r2SCAN run on GaP/Si7Ge (cation first, ε = +1% in Si7Ge) (remark: positive if it keeps its carrier in the second material) finished: VBM offset = 0.753 eV, CB offset = 0.332 eV
r2SCAN run on Al3GaP2As2 on Ga4PAs3 at +0% strain, cation first (remark: positive if it keeps its carrier in the second material) finished: VBM offset = 0.413 eV, CB offset = -0.133 eV